Simulation summary

| Compound | Space group | Case | Theory | LDA-calculated energy gap [eV] |
|---|---|---|---|---|
| orthorhombic Y₃PdC | Cmcm, no. 63 | compare: mixture | LDA | 0.00 |
| cubic Li₂PtBi | F4̄3m, no. 216 | compare: mixture | LDA | 0.00 |